r²SCAN run on NbAl3 (niobium trialuminide) (I4/mmm, no. 139), D022 structure, under a constant hydrostatic tension of 2 GPa, in tension along [001], other stresses relaxed, stress and strain counted from the hydrostatic state finished: volume change (at 15% tensile strain) = 12.7 %
r²SCAN run on WC (tungsten monocarbide) (P-6m2, no. 187), WC-type structure, in shear on (10-11) along [-12-10], other stresses relaxed finished: volume change (at 1.4% shear strain) = 0.0 %, volume change (at 3.5% shear strain) = 0.1 %, volume change (at 7% shear strain) = 0.2 %, volume change (at 10.5% shear strain) = 0.6 %, volume change (at 14% shear strain) = 1.0 %, volume change (at 17.5% shear strain) = 1.7 %